First-principles data

With MACE-MPA-0 (machine-learned potential), we obtain for HfZr3O8 (space group P1) a ΔE_f of -3.58 eV/atom.